Computed values

Compound  Case  Theory  Remark  Molecular adsorption energy (negative if bound) [eV]
clean copper (111) surface  1,2-ethanedithiol adsorbed, 0.88 nm² cell  rev-vdW-DF2//r2SCAN+rVV10  this method missed its lab check on desorption  -0.94
methylated amorphous SiO2 (a model of SiOCH), with 2.8 Si-CH3 and 1.4 OH per nm²  tricarbonyl(2,3-dimethylbutadiene)ruthenium adsorbed on a full inhibitor layer of (dimethylamino)trimethylsilane (bound by SiMe3(NMe2) + H* → SiC3H9* + C2H7N; 0.7 per nm²), 1.45 nm² cell  r2SCAN+rVV10  not checked against measurements; one patch of a glass that a learned potential made; the slab may have a lower form  -0.60
bare W(110)  MoCl5 adsorbed on a full inhibitor layer of 1-hexene (bound by BuCHCH2 → C6H11* + ½ H2; 3.4 per nm²), 1.48 nm² cell  optB88-vdW//r2SCAN+rVV10  not checked against measurements; it binds more strongly between the inhibitors; the adsorbed precursor is ionized, so this holds only at about one per cell  -2.13
Si(100)-(2×1), with one H on each dimer atom  MoO2Cl2 adsorbed on a full inhibitor layer of butylphosphonic acid (bound by BuPO3H2 + H* → PC4H10O3* + H2; 5.1 per nm²), less one molecule per cell,, 1.18 nm² cell  HSE06-D3(BJ)//r2SCAN+rVV10  not checked against measurements; includes a rearrangement of the surface  -0.97
amorphous Si3N4 with surface densities of 4.3 NH2 and 4.3 NH per nm²  SiH3(NSi2H6) adsorbed, 1.16 nm² cell  HSE06-D3(BJ)//r2SCAN+rVV10  not checked against measurements; one patch of a glass that a learned potential made; the slab has a lower form  -0.91
a-Ta2O5 (4.7 OH/nm²)  tricarbonyl(trimethylenemethane)ruthenium adsorbed on a full inhibitor layer of (dimethylamino)trimethylsilane (bound by SiMe3(NMe2) + H* → SiC3H9* + C2H7N; 3.9 per nm²), 1.27 nm² cell  r2SCAN+rVV10  not checked against measurements; one patch of a glass that a learned potential made; the slab has a lower form  -0.54
bare Ru(0001)  tetrakis(ethylmethylamido)hafnium adsorbed on a full inhibitor layer of butylphosphonic acid (bound by BuPO3H2 → PC4H10O3* + ½ H2; 5.7 per nm²), 1.57 nm² cell  optB88-vdW//r2SCAN+rVV10  not checked against measurements; the reference layer relaxed to a lower form  -0.93
clean molybdenum (110) surface  Mo(CO)6 adsorbed on a full inhibitor layer of methanesulfonic acid (bound by MeSO3H → CH3SO3* + ½ H2; 5.9 per nm²), less one molecule per cell,, 1.54 nm² cell  rev-vdW-DF2//r2SCAN+rVV10  not checked against measurements; the reference layer relaxed to a lower form  -0.39
a-Al2O3 (7.2 OH/nm²)  MoO2Cl2 adsorbed on a full inhibitor layer of acetylacetone (enol) (bound by Hacac + OH* → C5H7O2* + H2O; 3.6 per nm²), 1.11 nm² cell  HSE06-D3(BJ)//r2SCAN+rVV10  not checked against measurements; one patch of a glass that a learned potential made; the slab has a lower form  -0.46
amorphous TiO2 with 4.1 OH per nm²  Hf(NO3)4 adsorbed, 1.46 nm² cell  ωB97M-V//r2SCAN+rVV10  not checked against measurements; one patch of a glass that a learned potential made  -1.85
amorphous MoO3 with 4.1 OH/nm² (model of the native oxide on Mo)  trimethoxy(propyl)silane adsorbed, 1.46 nm² cell  ωB97M-V//r2SCAN+rVV10  not checked against measurements; one patch of a glass that a learned potential made  -1.04
clean platinum (111) surface  tetrakis(dimethylamido)hafnium adsorbed on a full inhibitor layer of butanethiol (bound by BuSH → C4H9S* + ½ H2; 5.4 per nm²), 1.67 nm² cell  r2SCAN+rVV10  not checked against measurements  -0.62
bare TiN(100)  (2,4-dimethylpentadienyl)(ethylcyclopentadienyl)ruthenium adsorbed, 1.16 nm² cell  optB88-vdW//r2SCAN+rVV10  not checked against measurements  -1.20
Cu2O(100) with bridging OH at an areal density of 5.6/nm², standing in for copper's native oxide  bis(cyclopentadienyl)dimethylhafnium adsorbed, 1.43 nm² cell  HSE06-D3(BJ)//r2SCAN+rVV10  not checked against measurements  -1.11